In experiments on GaAs (F-43m), the zone-centre TO phonon is 8.06 THz (cubic). gallium(III) arsenide (GaAs) was studied in revPBE, where its TO phonon at Γ equals 246 cm⁻¹.
When KI (Fm-3m) is measured, the zone-centre TO phonon is 101 cm⁻¹ (cubic). Within r2SCAN-L, rocksalt potassium iodide is found to have a TO phonon at Γ of 102 cm⁻¹.
Experiment gives LiH (Fm-3m) a zone-centre TO phonon of 587 cm⁻¹ (7Li isotope, infrared reflectivity). B1 lithium hydride was studied in RPBE, where its TO phonon at Γ equals 551 cm⁻¹.
Within HSE06+D3, zincochromite (zinc chromite) (remark: the highest polar mode's) is found to have a TO phonon at Γ of 630 cm⁻¹.
When CdO (Fm-3m) is measured, the zone-centre TO phonon is 270 cm⁻¹ (cubic). Within r²SCAN, cadmium(II) oxide (CdO) (Fm-3m) is found to have a TO phonon at Γ of 264 cm⁻¹.
ZnAl2O4 spinel (Fd-3m) was studied in LDA (remark: the highest polar mode's), where its TO phonon at Γ equals 662 cm⁻¹.
β-triniobium octabromide was studied in r2SCAN+D4 (remark: the highest polar mode's), where its TO phonon at Γ equals 300 cm⁻¹.
zircon-type erbium orthophosphate was studied in LDA (remark: the highest polar mode's), where its TO phonon at Γ equals 1069 cm⁻¹.